First-principles data

PET-OMat-S (machine-learned potential) gives Ti2Nb3VN6 in Cm (-3% biaxial strain in the (001) plane, other dimensions held) a ΔE vs. the undeformed cell of 41.69 meV atom⁻¹ and an average in-plane stress (σxx + σyy)/2 (tensile > 0) of -23.53 GPa. PET-OMAD-S (machine-learned potential) predicts that AlCuNi in #156 ((101̄0) in-plane biaxial strain of +3.6%, no out-of-plane cell relaxation) has a ΔE vs. the undeformed cell of 29.85 meV atom⁻¹ and an average in-plane stress (σxx + σyy)/2 (tensile > 0) of 9.993 GPa. PET-OMat-S (machine-learned potential) predicts that Ge in Ia-3 (-3% biaxial strain in the (111) plane, other dimensions held) has a ΔE vs. the undeformed cell of 18.03 meV atom⁻¹ and an average in-plane stress (σxx + σyy)/2 (tensile > 0) of -4.808 GPa. MACE-MPA-0+D3(BJ) (machine-learned potential) gives rock-salt AgCl in #225 ([110] axis strained by +1.5%, remaining dimensions unchanged) a ΔE vs. the undeformed cell of 0.812 meV atom⁻¹ and a uniaxial stress (tension positive) of 0.806 GPa. MACE-MPA-0 (machine-learned potential) gives Mn₂Te₃ in #167 (+1.6% (0001) biaxial strain) a ΔE vs. the undeformed cell of 2.139 meV atom⁻¹ and an average in-plane stress (σxx + σyy)/2 (tensile > 0) of 0.831 GPa. MACE-MPA-0+D3(BJ) (machine-learned potential) predicts that Cd₂MgCaCl₈ in #10 (shear strain of +3.38% between the [010] and [100] directions) has a ΔE vs. the undeformed cell of 1.471 meV atom⁻¹ and a shear stress of 0.574 GPa. DFT-LDA predicts that a sheet of GeSe (+3% uniaxial strain along a shortest lattice vector) has a ΔE vs. the undeformed cell of 4.790 meV atom⁻¹ and a 2D uniaxial stress σ (positive in tension) of 1.308 N/m. PET-OMAD-S (machine-learned potential) gives ordered W₀.₅Mo₀.₅O₃ in #225 (-1.2% (001) biaxial strain) a ΔE vs. the undeformed cell of 7.936 meV atom⁻¹ and an average in-plane stress (σxx + σyy)/2 (tensile > 0) of -7.983 GPa. DFT (PBE) gives Au5Ag in P2/m (-1.2% biaxial strain in the (001) plane) (remark: doubtful) a ΔE vs. the undeformed cell of 2.510 meV atom⁻¹. DFT (PBEsol) predicts that GaRbO₂ in #227 ((001) in-plane biaxial strain of +2%, no out-of-plane cell relaxation) has a ΔE vs. the undeformed cell of 7.060 meV atom⁻¹. DFT (PBEsol) predicts that Y₂PCl₃ in #123 (-1.5% (100) biaxial strain) has a ΔE vs. the undeformed cell of 6.871 meV atom⁻¹ and an average in-plane stress (σxx + σyy)/2 (tensile > 0) of -2.793 GPa. EDIP (force field) gives 27R-SiC (-1.2% (0001) biaxial strain) a ΔE vs. the undeformed cell of 4.849 meV atom⁻¹ and an average in-plane stress (σxx + σyy)/2 (tensile > 0) of -6.328 GPa. PET-OMAD-S (machine-learned potential) gives ScInGaAlO6 in R3 (-3% biaxial strain in the (0001) plane) a ΔE vs. the undeformed cell of 25.67 meV atom⁻¹ and an average in-plane stress (σxx + σyy)/2 (tensile > 0) of -13.59 GPa. DFT (PBE) predicts that Fe2S3 in R-3c (+0.8% biaxial strain in the (0001) plane) has a ΔE vs. the undeformed cell of 1.341 meV atom⁻¹ and an average in-plane stress (σxx + σyy)/2 (tensile > 0) of 2.208 GPa. DFT (PBEsol) predicts that In₅Sb₄Bi in #44 (-0.75% (001) biaxial strain) has a ΔE vs. the undeformed cell of 0.664 meV atom⁻¹ and an average in-plane stress (σxx + σyy)/2 (tensile > 0) of -0.412 GPa. PET-OMat-S (machine-learned potential) predicts that Cd₃Pb₃S₂Se₄ in #99 (-0.8% (110) biaxial strain) has a ΔE vs. the undeformed cell of 1.370 meV atom⁻¹ and an average in-plane stress (σxx + σyy)/2 (tensile > 0) of -1.043 GPa. GFN1-xTB (tight binding) gives ordered InP₀.₈₇₅As₀.₁₂₅ in #8 (-1% (010) biaxial strain) a ΔE vs. the undeformed cell of 1.779 meV atom⁻¹ and an average in-plane stress (σxx + σyy)/2 (tensile > 0) of -1.070 GPa. DFT (PBEsol) predicts that NbP in I41md (+1.5% biaxial strain in the (110) plane) has a ΔE vs. the undeformed cell of 9.710 meV atom⁻¹ and an average in-plane stress (σxx + σyy)/2 (tensile > 0) of 6.401 GPa. PET-MAD-S 1.6 (machine-learned potential) gives a 2D sheet of GeSb₂Te₄ (uniaxial strain εxx = +2%, x ∥ shortest lattice vector) a ΔE vs. the undeformed cell of 1.983 meV atom⁻¹ and a 2D uniaxial stress σ (positive in tension) of 1.416 N/m. DFT (PBE) gives SnTiBa₂O₆ in #123 (uniaxial [001] strain of +2%) a ΔE vs. the undeformed cell of 3.317 meV atom⁻¹ and a uniaxial stress (tension positive) of 3.836 GPa. DFT (PBEsol) gives GaScYN₃ in #8 (+3% (001) biaxial strain) a ΔE vs. the undeformed cell of 21.30 meV atom⁻¹ and an average in-plane stress (σxx + σyy)/2 (tensile > 0) of 8.879 GPa. non-SCC DFTB (tight binding) gives cubic diamond (C) (-0.5% (111) biaxial strain) a ΔE vs. the undeformed cell of 1.228 meV atom⁻¹ and an average in-plane stress (σxx + σyy)/2 (tensile > 0) of -7.016 GPa. DFT (PBE) gives BaSrZr2O6 in Imm2 (+1.2% uniaxial strain along [001]) a ΔE vs. the undeformed cell of 1.435 meV atom⁻¹ and a uniaxial stress (tension positive) of 2.705 GPa. MACE-MPA-0 (machine-learned potential) gives RhCo6Ni5 in P3m1 (-0.8% uniaxial strain along [0001]) a ΔE vs. the undeformed cell of 0.719 meV atom⁻¹ and a uniaxial stress (tension positive) of -2.559 GPa.